Simulation summary

crystal, space group, expt., functional, result
HfNiZn11, C2/m, -, r2SCAN meta-GGA, dNN(Ni–Zn) 2.47 Å; closest Zn–Zn contact distance 2.49 Å; dNN(Hf–Zn) 2.99 Å
AgCuMnCl6, C2/c, -, r²SCAN+U, net spin moment 0.56 μ_B/atom
ScIn2S4, Imma, -, r2SCAN meta-GGA, zz component of the Sc electric-field-gradient tensor in its principal axis system -1.09 ×10²¹ V/m²; EFG asymmetry (Sc) 0.07; absolute value of eQV_zz/h at the scandium nucleus 5.78 MHz; highest Sc NQR frequency 1.24 MHz
FeIrAs6, C2/m, -, r2SCAN meta-GGA, net spin moment 0.00 μ_B/atom
C14H17ClN2, P-1, -, r²SCAN+rVV10, occupation n_3p per Cl atom 5.7; centre of gravity of the occupied Cl 3p states with respect to the top of the valence band -0.89 eV
C5H4O4, Cmcm, -, r²SCAN+rVV10 shifted to the HSE06 gap, "n (E ∥ a, λ = 589 nm) 1.78; RI at 589 nm (along b) 1.67; index of refraction for c-polarized light (589 nm) 1.48"
Sc3Cu2Ge4, C2/m, -, r2SCAN meta-GGA, mean Bader effective charge QB of Sc 1.53 e; mean Bader effective charge QB of Cu -0.30 e; mean Bader effective charge QB of Ge -0.99 e
MnPt5Ga, P4/mmm, -, r2SCAN meta-GGA, hyperbolic spectral bandwidth Δ(ħω) 0.00 eV; average interband contribution to Im(ε) in the 800–2500 nm range 37
CaIr2Al3, Cmcm, -, r2SCAN meta-GGA, DOS at EF with SOC 0.41 per eV per atom; cohesive energy per atom with spin-orbit coupling (SOC) 5.08 eV/atom
HfZrCu3, Cmcm, -, r2SCAN meta-GGA, N_5d(EF) of Hf in states/(eV·Hf atom) 1.14; N_4d(EF) of Zr in states/(eV·Zr atom) 1.09; N_3d(EF) of Cu in states/(eV·Cu atom) 0.12
Pd5AuP2, Immm, -, r2SCAN meta-GGA, mean Bader effective charge QB of Pd 0.02 e; mean Bader effective charge QB of Au -0.26 e; mean Bader effective charge QB of P 0.08 e
IrSiS, P2_1, -, HSE06 hybrid DFT, "calculated minimum direct energy gap 1.88 eV; calculated electronic band gap Eg with SOC included 1.54 eV; calculated direct gap Eg,dir with spin-orbit coupling included 1.73 eV"
RbSn2VBr8, P-1, -, HSE06 hybrid DFT, largest absolute integrated magnetization in any V atomic sphere 1.84 μB
C8H10MnN12, P-1, -, r²SCAN+rVV10, shear modulus G 7.9 GPa; Young's modulus E 20.6 GPa; Poisson's ratio (μ) 0.30; theoretical density 1.77 g/cm3; bulk modulus B 14.0 GPa; universal anisotropy 7.8
TaCo6Zn5, Cmmm, -, r2SCAN meta-GGA, ΔEf -0.01 eV/atom
BaAg2SiTe2Se2, C2, -, HSE06 hybrid DFT, calculated VBM–CBM gap 0.81 eV
La2CoGaBi, P4/mmm, -, r²SCAN+rVV10, elastic stiffness constant C11 83.0 GPa; elastic stiffness constant C12 60.2 GPa; elastic stiffness constant C13 38.0 GPa; elastic stiffness constant C33 183 GPa; elastic stiffness constant C44 35.8 GPa; elastic stiffness constant C66 26.2 GPa
PbHgIn2I4, C2/m, -, r²SCAN+rVV10, mh* (∥ b) 0.21 m₀; mh* at 18° from [10−1] 0.88 m₀; m*h (∥ [101]) 2.7 m₀
Rb2RuBrCl5, I4mm, -, r²SCAN+rVV10, DOS effective mass md* of the conduction band 8.8 m₀; NC (300 K) 6.6e+20 cm^-3; E(next same-spin CB) − E(lowest CB) 0.01 eV; effective mass of holes 4.6 m₀; hole DOS mass mdh 3.8 m₀; valence-band effective DOS at 300 K 1.8e+20 cm^-3
KSmP2S7, P2_1/c, -, r2SCAN meta-GGA, elastic stiffness constant C46 1.6 GPa
SrPd5As2, Immm, -, r2SCAN meta-GGA, shear modulus G 26.9 GPa; Young's modulus E 74.7 GPa; Poisson's ratio (μ) 0.39; theoretical density 8.81 g/cm3; bulk modulus B 108 GPa; universal anisotropy 2.3
SnTa2O6, C2/m, "SnTa2O6 (C2/c): refractive index 2.388 (at 589 nm, least principal value)", r²SCAN shifted to the HSE06 gap, static index of refraction (electronic only) 2.17; electronic part of the relative permittivity (εel) 4.73; index of refraction at 589 nm 2.26; long-wavelength birefringence 0.206; birefringence Δn at 589 nm 0.242; V-number 18
YTiAs, P4/nmm, -, r2SCAN meta-GGA, occupation n_4d per Y atom 2.2; occupied Y 4d band center relative to the Fermi level -2.28 eV; occupation n_3d per Ti atom 3.0; occupied Ti 3d band center relative to the Fermi level -1.33 eV; occupation n_4s per As atom 1.5; occupied As 4s band center relative to the Fermi level -11.69 eV
Mg17AgZn11, Cm, -, r2SCAN meta-GGA, ΔEf -0.08 eV/atom